crystal & space group & system & functional & shear modulus G [GPa] & Young's modulus E [GPa] \\
\hline
MoNiP & P-62m & - & PBE & 95 & 253 \\
monoclinic tungsten dichloride dioxide (WO2Cl2) & Cc & - & r²SCAN+rVV10 & 18 & 47 \\
orthorhombic BaPdS2 & Cmcm & - & r²SCAN+rVV10 & 22 & 58 \\
rhombohedral NiPtF6 & R-3 & - & r2SCAN & 32 & 80 \\
cubic Cs2NaLaF6 & Fm-3m & - & PBE & 13.7 & 35 \\
tetragonal MnB4O6N & I-4m2 & - & r2SCAN & 142 & 361 \\
tetragonal MgFeGe & P4/nmm & - & r2SCAN & 46 & 117 \\
orthorhombic TlAgHgTeSe & Pnma & without spin polarization & r²SCAN+rVV10 & 12.9 & 34.9 \\